DFT results

hybrid DFT (HSE06) predicts that Ag in an interstitial position in diamond cubic silicon (space group Fd-3m) (lowest formation energy configuration for each q) has a formation enthalpy change ΔH_f of the defect (q = +1, E_F = E_VBM) at -1.5% hydrostatic volumetric strain of 135 meV, a formation enthalpy change ΔH_f of the defect (q = +1, E_F = E_VBM) at +1.5% hydrostatic volumetric strain of -129 meV, a formation energy at -2% (001) biaxial strain relative to the unstrained crystal, charge state +1, Fermi level at the valence band maximum of 324 meV, a formation energy at +2% (001) biaxial strain relative to the unstrained crystal, charge state +1, Fermi level at the valence band maximum of -48 meV, a change in defect formation energy at -1% strain under uniaxial stress along [110], charge state +1, Fermi level at the VBM of 125 meV and a change in defect formation energy at +1% strain under uniaxial stress along [110], charge state +1, Fermi level at the VBM of -13 meV. hybrid DFT (HSE06) gives a vacancy of Zn in zinc-blende ZnS (space group F-43m) (in its lowest form at each charge) (remark: not checked against measurements) a hydrostatic strain-induced shift in formation energy for charge state q = 0 at ΔV/V = -1.5% of 8 meV, a hydrostatic strain-induced shift in formation energy for charge state q = 0 at ΔV/V = +1.5% of -25 meV, a strain-induced change in formation energy of the defect in charge state 0, most favourable orientation, (001) biaxial strain of -2% of -155 meV, a strain-induced change in formation energy of the defect in charge state 0, most favourable orientation, (001) biaxial strain of +2% of -112 meV, a ΔE_form (-1% strain, uniaxial stress ∥ [110], q = 0, most stable orientation) of -62 meV and a ΔE_form (+1% strain, uniaxial stress ∥ [110], q = 0, most stable orientation) of -27 meV. hybrid DFT (HSE06) gives a vacant F site in fluorite calcium fluoride (lowest formation energy configuration for each q) (remark: not checked against measurements) a formation enthalpy change ΔH_f of the defect (q = +1, E_F = E_VBM) at -1.5% hydrostatic volumetric strain of 3 meV, a formation enthalpy change ΔH_f of the defect (q = +1, E_F = E_VBM) at +1.5% hydrostatic volumetric strain of -6 meV, a formation energy at -2% (001) biaxial strain relative to the unstrained crystal, charge state +1, Fermi level at the valence band maximum of 49 meV, a formation energy at +2% (001) biaxial strain relative to the unstrained crystal, charge state +1, Fermi level at the valence band maximum of 83 meV, a change in defect formation energy at -1% strain under uniaxial stress along [110], charge state +1, Fermi level at the VBM of 7 meV and a change in defect formation energy at +1% strain under uniaxial stress along [110], charge state +1, Fermi level at the VBM of 11 meV. hybrid DFT (HSE06) predicts that F on the O site complexed with a vacant N site in sinoite (disilicon dinitride oxide) (lowest formation energy configuration for each q) (remark: the supercell may bias an open shell's anisotropy; not checked against measurements) has a formation enthalpy change ΔH_f of the defect (q = -1, E_F = E_VBM) at -1.5% hydrostatic volumetric strain of -51 meV, a formation enthalpy change ΔH_f of the defect (q = -1, E_F = E_VBM) at +1.5% hydrostatic volumetric strain of 60 meV, a formation energy at -2% (001) biaxial strain relative to the unstrained crystal, charge state -1, Fermi level at the valence band maximum of 36 meV, a formation energy at +2% (001) biaxial strain relative to the unstrained crystal, charge state -1, Fermi level at the valence band maximum of -35 meV, a change in defect formation energy at -1% strain under uniaxial stress along [100], charge state -1, Fermi level at the VBM of -47 meV and a change in defect formation energy at +1% strain under uniaxial stress along [100], charge state -1, Fermi level at the VBM of 33 meV. hybrid DFT (HSE06) predicts that Ga on the Sn site in rutile tin dioxide (lowest formation energy configuration for each q) (remark: not checked against measurements) has a formation enthalpy change ΔH_f of the defect (q = -1, E_F = E_VBM) at -1.5% hydrostatic volumetric strain of -78 meV, a formation enthalpy change ΔH_f of the defect (q = -1, E_F = E_VBM) at +1.5% hydrostatic volumetric strain of 70 meV, a formation energy at -2% (001) biaxial strain relative to the unstrained crystal, charge state -1, Fermi level at the valence band maximum of -87 meV, a formation energy at +2% (001) biaxial strain relative to the unstrained crystal, charge state -1, Fermi level at the valence band maximum of 46 meV, a change in defect formation energy at -1% strain under uniaxial stress along [100], charge state -1, Fermi level at the VBM of -5 meV and a change in defect formation energy at +1% strain under uniaxial stress along [100], charge state -1, Fermi level at the VBM of 9 meV. hybrid DFT (HSE06) gives Bi on the Si site in beta-silicon nitride (lowest formation energy configuration for each q) (remark: not checked against measurements) a formation enthalpy change ΔH_f of the defect (q = -1, E_F = E_VBM) at -1.5% hydrostatic volumetric strain of 252 meV, a formation enthalpy change ΔH_f of the defect (q = -1, E_F = E_VBM) at +1.5% hydrostatic volumetric strain of -262 meV, a formation energy at -2% (001) biaxial strain relative to the unstrained crystal, charge state -1, Fermi level at the valence band maximum of 723 meV, a formation energy at +2% (001) biaxial strain relative to the unstrained crystal, charge state -1, Fermi level at the valence band maximum of -814 meV, a ΔE_form (-1% strain, uniaxial stress ∥ [100], q = -1, E_F at VBM, most stable orientation) of -41 meV and a ΔE_form (+1% strain, uniaxial stress ∥ [100], q = -1, E_F at VBM, most stable orientation) of -274 meV. hybrid DFT (HSE06) predicts that Co on the Ga site in wurtzite gallium nitride (lowest formation energy configuration for each q) (remark: not checked against measurements) has a formation enthalpy change ΔH_f of the defect (q = -1, E_F = E_VBM) at -1.5% hydrostatic volumetric strain of 37 meV, a formation enthalpy change ΔH_f of the defect (q = -1, E_F = E_VBM) at +1.5% hydrostatic volumetric strain of -39 meV, a formation energy at -2% (001) biaxial strain relative to the unstrained crystal, charge state -1, Fermi level at the valence band maximum of 2 meV, a formation energy at +2% (001) biaxial strain relative to the unstrained crystal, charge state -1, Fermi level at the valence band maximum of -173 meV, a ΔE_form (-1% strain, uniaxial stress ∥ [100], q = -1, E_F at VBM, most stable orientation) of -36 meV and a ΔE_form (+1% strain, uniaxial stress ∥ [100], q = -1, E_F at VBM, most stable orientation) of -42 meV. hybrid DFT (HSE06) predicts that Ni on the Y site in C-type yttrium oxide (lowest formation energy configuration for each q) (remark: the supercell may bias an open shell's anisotropy; not checked against measurements) has a formation enthalpy change ΔH_f of the defect (q = -1, E_F = E_VBM) at -1.5% hydrostatic volumetric strain of -99 meV, a formation enthalpy change ΔH_f of the defect (q = -1, E_F = E_VBM) at +1.5% hydrostatic volumetric strain of 90 meV, a change in defect formation energy at -2% biaxial strain in the (001) plane, most favorable orientation, charge state -1, Fermi level at the VBM of -187 meV, a change in defect formation energy at +2% biaxial strain in the (001) plane, most favorable orientation, charge state -1, Fermi level at the VBM of 44 meV, a ΔE_form (-1% strain, uniaxial stress ∥ [110], q = -1, E_F at VBM, most stable orientation) of -52 meV and a ΔE_form (+1% strain, uniaxial stress ∥ [110], q = -1, E_F at VBM, most stable orientation) of -2 meV. hybrid DFT (HSE06) predicts that Br on the O site in monoclinic hafnium oxide (space group P21/c) (lowest formation energy configuration for each q) (remark: not checked against measurements) has a formation enthalpy change ΔH_f of the defect (q = +1, E_F = E_VBM) at -1.5% hydrostatic volumetric strain of 119 meV, a formation enthalpy change ΔH_f of the defect (q = +1, E_F = E_VBM) at +1.5% hydrostatic volumetric strain of -164 meV, a formation energy at -2% (001) biaxial strain relative to the unstrained crystal, charge state +1, Fermi level at the valence band maximum of 598 meV, a formation energy at +2% (001) biaxial strain relative to the unstrained crystal, charge state +1, Fermi level at the valence band maximum of -588 meV, a change in defect formation energy at -1% strain under uniaxial stress along [100], charge state +1, Fermi level at the VBM of -4 meV and a change in defect formation energy at +1% strain under uniaxial stress along [100], charge state +1, Fermi level at the VBM of -7 meV. hybrid DFT (HSE06) predicts that Au on the Si site in 4H-silicon carbide (lowest formation energy configuration for each q) (remark: not checked against measurements) has a formation enthalpy change ΔH_f of the defect (q = +1, E_F = E_VBM) at -1.5% hydrostatic volumetric strain of 178 meV, a formation enthalpy change ΔH_f of the defect (q = +1, E_F = E_VBM) at +1.5% hydrostatic volumetric strain of -173 meV, a formation energy at -2% (001) biaxial strain relative to the unstrained crystal, charge state +1, Fermi level at the valence band maximum of 424 meV, a ΔE_form (-1% strain, uniaxial stress ∥ [100], q = +1, E_F at VBM, most stable orientation) of 87 meV and a ΔE_form (+1% strain, uniaxial stress ∥ [100], q = +1, E_F at VBM, most stable orientation) of -81 meV. hybrid DFT (HSE06) gives F on the O site complexed with a vacant Zn site in wurtzite zinc oxide (lowest formation energy configuration for each q) (remark: not checked against measurements) a formation enthalpy change ΔH_f of the defect (q = -1, E_F = E_VBM) at -1.5% hydrostatic volumetric strain of 40 meV, a formation enthalpy change ΔH_f of the defect (q = -1, E_F = E_VBM) at +1.5% hydrostatic volumetric strain of -56 meV, a formation energy at -2% (001) biaxial strain relative to the unstrained crystal, charge state -1, Fermi level at the valence band maximum of 34 meV, a formation energy at +2% (001) biaxial strain relative to the unstrained crystal, charge state -1, Fermi level at the valence band maximum of -136 meV, a ΔE_form (-1% strain, uniaxial stress ∥ [100], q = -1, E_F at VBM, most stable orientation) of -13 meV and a ΔE_form (+1% strain, uniaxial stress ∥ [100], q = -1, E_F at VBM, most stable orientation) of -34 meV. hybrid DFT (HSE06) gives Zn in an interstitial position in diamond-cubic germanium (space group Fd-3m) (lowest formation energy configuration for each q) a formation enthalpy change ΔH_f of the defect (q = +1, E_F = E_VBM) at -1.5% hydrostatic volumetric strain of 121 meV, a formation enthalpy change ΔH_f of the defect (q = +1, E_F = E_VBM) at +1.5% hydrostatic volumetric strain of -117 meV, a formation energy at -2% (001) biaxial strain relative to the unstrained crystal, charge state +1, Fermi level at the valence band maximum of 298 meV, a formation energy at +2% (001) biaxial strain relative to the unstrained crystal, charge state +1, Fermi level at the valence band maximum of -38 meV, a change in defect formation energy at -1% strain under uniaxial stress along [110], charge state +1, Fermi level at the VBM of 116 meV and a change in defect formation energy at +1% strain under uniaxial stress along [110], charge state +1, Fermi level at the VBM of -10 meV. hybrid DFT (HSE06) predicts that N in an interstitial position in alpha-alumina (space group R-3c) (lowest formation energy configuration for each q) (remark: the same atoms are lower as another defect; a doubtful state; not checked against measurements) has a formation enthalpy change ΔH_f of the defect (q = -3, E_F = E_VBM) at -1.5% hydrostatic volumetric strain of 438 meV, a formation enthalpy change ΔH_f of the defect (q = -3, E_F = E_VBM) at +1.5% hydrostatic volumetric strain of -441 meV, a formation energy at -2% (001) biaxial strain relative to the unstrained crystal, charge state -3, Fermi level at the valence band maximum of 839 meV, a formation energy at +2% (001) biaxial strain relative to the unstrained crystal, charge state -3, Fermi level at the valence band maximum of -1496 meV, a ΔE_form (-1% strain, uniaxial stress ∥ [100], q = -3, E_F at VBM, most stable orientation) of 111 meV and a ΔE_form (+1% strain, uniaxial stress ∥ [100], q = -3, E_F at VBM, most stable orientation) of -295 meV. hybrid DFT (HSE06) gives Si on C's site next to a vacancy of C in C (space group Fd-3m) (in its lowest form at each charge) a hydrostatic strain-induced shift in formation energy for charge state q = 0 at ΔV/V = -1.5% of 137 meV, a hydrostatic strain-induced shift in formation energy for charge state q = 0 at ΔV/V = +1.5% of -144 meV, a strain-induced change in formation energy of the defect in charge state 0, most favourable orientation, (001) biaxial strain of -2% of 282 meV, a strain-induced change in formation energy of the defect in charge state 0, most favourable orientation, (001) biaxial strain of +2% of -384 meV, a ΔE_form (-1% strain, uniaxial stress ∥ [110], q = 0, most stable orientation) of -66 meV and a ΔE_form (+1% strain, uniaxial stress ∥ [110], q = 0, most stable orientation) of -227 meV. hybrid DFT (HSE06) gives B on the In site in ZB indium phosphide (lowest formation energy configuration for each q) a hydrostatic strain-induced shift in formation energy for charge state q = 0 at ΔV/V = -1.5% of -252 meV, a hydrostatic strain-induced shift in formation energy for charge state q = 0 at ΔV/V = +1.5% of 241 meV, a formation enthalpy change of the defect in charge state 0 with -2% equibiaxial strain in the (001) plane of -308 meV, a formation enthalpy change of the defect in charge state 0 with +2% equibiaxial strain in the (001) plane of 302 meV, a ΔE_f (q = 0) at -1% strain under uniaxial stress along [110] of -76 meV and a ΔE_f (q = 0) at +1% strain under uniaxial stress along [110] of 75 meV. hybrid DFT (HSE06) predicts that Sn on the In site complexed with a vacant In site in InGaZnO4 (IGZO) (space group P2/m) (cation-ordered phase, lowest-total-energy configuration at each defect charge) (remark: the supercell may bias an open shell's anisotropy; not checked against measurements) has a formation enthalpy change ΔH_f of the defect (q = -1, E_F = E_VBM) at -1.5% hydrostatic volumetric strain of -11 meV, a formation enthalpy change ΔH_f of the defect (q = -1, E_F = E_VBM) at +1.5% hydrostatic volumetric strain of 0 meV, a formation energy at -2% (001) biaxial strain relative to the unstrained crystal, charge state -1, Fermi level at the valence band maximum of -185 meV, a formation energy at +2% (001) biaxial strain relative to the unstrained crystal, charge state -1, Fermi level at the valence band maximum of 68 meV, a change in defect formation energy at -1% strain under uniaxial stress along [100], charge state -1, Fermi level at the VBM of -32 meV and a change in defect formation energy at +1% strain under uniaxial stress along [100], charge state -1, Fermi level at the VBM of 23 meV. hybrid DFT (HSE06) gives O on the N site in cubic boron nitride (lowest formation energy configuration for each q) (remark: not checked against measurements) a formation enthalpy change ΔH_f of the defect (q = -1, E_F = E_VBM) at -1.5% hydrostatic volumetric strain of 174 meV, a formation enthalpy change ΔH_f of the defect (q = -1, E_F = E_VBM) at +1.5% hydrostatic volumetric strain of -176 meV, a change in defect formation energy at -2% biaxial strain in the (001) plane, most favorable orientation, charge state -1, Fermi level at the VBM of 158 meV, a change in defect formation energy at +2% biaxial strain in the (001) plane, most favorable orientation, charge state -1, Fermi level at the VBM of -607 meV, a ΔE_form (-1% strain, uniaxial stress ∥ [110], q = -1, E_F at VBM, most stable orientation) of -51 meV and a ΔE_form (+1% strain, uniaxial stress ∥ [110], q = -1, E_F at VBM, most stable orientation) of -192 meV. hybrid DFT (HSE06) predicts that Co on Ge's site in rutile GeO2 (space group P42/mnm) (in its lowest form at each charge) (remark: the supercell may bias an open shell's anisotropy; not checked against measurements) has a formation enthalpy change ΔH_f of the defect (q = -2, E_F = E_VBM) at -1.5% hydrostatic volumetric strain of 180 meV, a formation enthalpy change ΔH_f of the defect (q = -2, E_F = E_VBM) at +1.5% hydrostatic volumetric strain of -177 meV, a formation energy at -2% (001) biaxial strain relative to the unstrained crystal, charge state -2, Fermi level at the valence band maximum of 307 meV, a formation energy at +2% (001) biaxial strain relative to the unstrained crystal, charge state -2, Fermi level at the valence band maximum of -247 meV, a change in defect formation energy at -1% strain under uniaxial stress along [100], charge state -2, Fermi level at the VBM of 50 meV and a change in defect formation energy at +1% strain under uniaxial stress along [100], charge state -2, Fermi level at the VBM of -28 meV. DFT (PBEsol) gives Hf on the Ru site in CsCl-type ruthenium aluminide (remark: not checked against measurements) a ΔE_f at a hydrostatic volume change ΔV/V_0 = -1.5% of 195 meV, a ΔE_f at a hydrostatic volume change ΔV/V_0 = +1.5% of -192 meV, a strain-induced change in formation energy, (001) biaxial strain of -2% of 265 meV, a strain-induced change in formation energy, (001) biaxial strain of +2% of -271 meV, a change in defect formation energy at -1% strain under uniaxial stress along [100] of 45 meV and a change in defect formation energy at +1% strain under uniaxial stress along [100] of -47 meV. DFT (PBEsol) predicts that Mg on the Al site in L12 scandium trialuminide (space group Pm-3m) (remark: not checked against measurements) has a ΔE_f at a hydrostatic volume change ΔV/V_0 = -1.5% of 49 meV, a ΔE_f at a hydrostatic volume change ΔV/V_0 = +1.5% of -49 meV, a strain-induced change in formation energy for the most favourable defect orientation, (001) biaxial strain of -2% of 101 meV, a strain-induced change in formation energy for the most favourable defect orientation, (001) biaxial strain of +2% of -108 meV, a change in defect formation energy at -1% strain under uniaxial stress along [100], most favorable orientation of 19 meV and a change in defect formation energy at +1% strain under uniaxial stress along [100], most favorable orientation of -22 meV. DFT (PBEsol) gives In on the Ta site in WC-type tantalum nitride (remark: not checked against measurements) a ΔE_f at a hydrostatic volume change ΔV/V_0 = -1.5% of 143 meV, a ΔE_f at a hydrostatic volume change ΔV/V_0 = +1.5% of -147 meV, a strain-induced change in formation energy, (001) biaxial strain of -2% of 228 meV, a strain-induced change in formation energy, (001) biaxial strain of +2% of -297 meV, a change in defect formation energy at -1% strain under uniaxial stress along [100] of 53 meV and a change in defect formation energy at +1% strain under uniaxial stress along [100] of -39 meV. hybrid DFT (HSE06) predicts that Tc on the Si site in alpha-quartz silica (space group P3221) (lowest formation energy configuration for each q) (remark: the supercell may bias an open shell's anisotropy; not checked against measurements) has a formation enthalpy change ΔH_f of the defect (q = -1, E_F = E_VBM) at -1.5% hydrostatic volumetric strain of 100 meV, a formation enthalpy change ΔH_f of the defect (q = -1, E_F = E_VBM) at +1.5% hydrostatic volumetric strain of -99 meV, a formation energy at -2% (001) biaxial strain relative to the unstrained crystal, charge state -1, Fermi level at the valence band maximum of 215 meV, a formation energy at +2% (001) biaxial strain relative to the unstrained crystal, charge state -1, Fermi level at the valence band maximum of -207 meV, a ΔE_form (-1% strain, uniaxial stress ∥ [100], q = -1, E_F at VBM, most stable orientation) of 15 meV and a ΔE_form (+1% strain, uniaxial stress ∥ [100], q = -1, E_F at VBM, most stable orientation) of -86 meV. DFT (PBEsol) gives Li on a lattice site in body-centered cubic molybdenum (remark: this method missed its lab check) a ΔE_f at a hydrostatic volume change ΔV/V_0 = -1.5% of -82 meV, a ΔE_f at a hydrostatic volume change ΔV/V_0 = +1.5% of 68 meV, a strain-induced change in formation energy, (110) biaxial strain of -2% of -147 meV, a strain-induced change in formation energy, (110) biaxial strain of +2% of 76 meV, a change in defect formation energy at -1% strain under uniaxial stress along [100] of -30 meV and a change in defect formation energy at +1% strain under uniaxial stress along [100] of 19 meV. RPBE predicts that Mn on a lattice site in fcc nickel (remark: this method missed its lab check) has a ΔE_f at a hydrostatic volume change ΔV/V_0 = -1.5% of 36 meV, a ΔE_f at a hydrostatic volume change ΔV/V_0 = +1.5% of -36 meV, a strain-induced change in formation energy, (111) biaxial strain of -2% of 74 meV, a strain-induced change in formation energy, (111) biaxial strain of +2% of -62 meV, a change in defect formation energy at -1% strain under uniaxial stress along [100] of 7 meV and a change in defect formation energy at +1% strain under uniaxial stress along [100] of -7 meV. DFT (PBEsol) predicts that Pd on Rh's site in Rh (space group Fm-3m) (remark: this method missed its lab check) has a ΔE_f at a hydrostatic volume change ΔV/V_0 = -1.5% of 28 meV, a ΔE_f at a hydrostatic volume change ΔV/V_0 = +1.5% of -28 meV, a strain-induced change in formation energy, (111) biaxial strain of -2% of 47 meV, a strain-induced change in formation energy, (111) biaxial strain of +2% of -62 meV, a change in defect formation energy at -1% strain under uniaxial stress along [100] of 6 meV and a change in defect formation energy at +1% strain under uniaxial stress along [100] of -8 meV. hybrid DFT (HSE06) predicts that Si on La's site in hexagonal La2O3 (space group P-3m1) (in its lowest form at each charge) (remark: not checked against measurements) has a formation enthalpy change ΔH_f of the defect (q = -1, E_F = E_VBM) at -1.5% hydrostatic volumetric strain of 51 meV, a formation enthalpy change ΔH_f of the defect (q = -1, E_F = E_VBM) at +1.5% hydrostatic volumetric strain of -74 meV, a formation energy at -2% (001) biaxial strain relative to the unstrained crystal, charge state -1, Fermi level at the valence band maximum of -49 meV, a formation energy at +2% (001) biaxial strain relative to the unstrained crystal, charge state -1, Fermi level at the valence band maximum of -251 meV, a ΔE_form (-1% strain, uniaxial stress ∥ [100], q = -1, E_F at VBM, most stable orientation) of -49 meV and a ΔE_form (+1% strain, uniaxial stress ∥ [100], q = -1, E_F at VBM, most stable orientation) of -37 meV. hybrid DFT (HSE06) gives Fe on Ti's site in anatase TiO2 (space group I41/amd) (in its lowest form at each charge) (remark: the supercell may bias an open shell's anisotropy; not checked against measurements) a formation enthalpy change ΔH_f of the defect (q = -1, E_F = E_VBM) at -1.5% hydrostatic volumetric strain of 34 meV, a formation energy at -2% (001) biaxial strain relative to the unstrained crystal, charge state -1, Fermi level at the valence band maximum of 130 meV and a change in defect formation energy at -1% strain under uniaxial stress along [100], charge state -1, Fermi level at the VBM of 29 meV. RPBE gives Au on a lattice site in alpha-iron (remark: this method missed its lab check) a ΔE_f at a hydrostatic volume change ΔV/V_0 = -1.5% of 212 meV, a ΔE_f at a hydrostatic volume change ΔV/V_0 = +1.5% of -208 meV, a strain-induced change in formation energy, (110) biaxial strain of -2% of 338 meV, a strain-induced change in formation energy, (110) biaxial strain of +2% of -296 meV, a change in defect formation energy at -1% strain under uniaxial stress along [100] of 42 meV and a change in defect formation energy at +1% strain under uniaxial stress along [100] of -42 meV. hybrid DFT (HSE06) gives F on the O site in cubic scandium oxide (lowest formation energy configuration for each q) (remark: the supercell may bias an open shell's anisotropy; not checked against measurements) a hydrostatic strain-induced shift in formation energy for charge state q = 0 at ΔV/V = -1.5% of 64 meV, a hydrostatic strain-induced shift in formation energy for charge state q = 0 at ΔV/V = +1.5% of -66 meV, a strain-induced change in formation energy of the defect in charge state 0, most favourable orientation, (001) biaxial strain of -2% of 82 meV, a strain-induced change in formation energy of the defect in charge state 0, most favourable orientation, (001) biaxial strain of +2% of -124 meV, a ΔE_form (-1% strain, uniaxial stress ∥ [110], q = 0, most stable orientation) of 6 meV and a ΔE_form (+1% strain, uniaxial stress ∥ [110], q = 0, most stable orientation) of -28 meV. RPBE predicts that Ti on a lattice site in hcp cobalt (space group P63/mmc) (remark: this method missed its lab check) has a ΔE_f at a hydrostatic volume change ΔV/V_0 = -1.5% of 67 meV, a ΔE_f at a hydrostatic volume change ΔV/V_0 = +1.5% of -66 meV, a strain-induced change in formation energy, (001) biaxial strain of -2% of 113 meV, a strain-induced change in formation energy, (001) biaxial strain of +2% of -117 meV, a change in defect formation energy at -1% strain under uniaxial stress along [100] of 16 meV and a change in defect formation energy at +1% strain under uniaxial stress along [100] of -16 meV. hybrid DFT (HSE06) gives Cl on the O site complexed with H in an interstitial position in monoclinic zirconia (lowest formation energy configuration for each q) (remark: the supercell may bias an open shell's anisotropy; not checked against measurements) a formation enthalpy change ΔH_f of the defect (q = -1, E_F = E_VBM) at -1.5% hydrostatic volumetric strain of 147 meV, a formation enthalpy change ΔH_f of the defect (q = -1, E_F = E_VBM) at +1.5% hydrostatic volumetric strain of -133 meV, a formation energy at -2% (001) biaxial strain relative to the unstrained crystal, charge state -1, Fermi level at the valence band maximum of 608 meV, a formation energy at +2% (001) biaxial strain relative to the unstrained crystal, charge state -1, Fermi level at the valence band maximum of -487 meV, a change in defect formation energy at -1% strain under uniaxial stress along [100], charge state -1, Fermi level at the VBM of 76 meV and a change in defect formation energy at +1% strain under uniaxial stress along [100], charge state -1, Fermi level at the VBM of -81 meV. DFT (PBEsol) gives Ta on a lattice site in Pt (platinum) (space group Fm-3m) (remark: this method missed its lab check) a ΔE_f at a hydrostatic volume change ΔV/V_0 = -1.5% of 44 meV, a ΔE_f at a hydrostatic volume change ΔV/V_0 = +1.5% of -42 meV, a strain-induced change in formation energy, (111) biaxial strain of -2% of 105 meV, a strain-induced change in formation energy, (111) biaxial strain of +2% of 18 meV, a change in defect formation energy at -1% strain under uniaxial stress along [100] of 6 meV and a change in defect formation energy at +1% strain under uniaxial stress along [100] of -4 meV.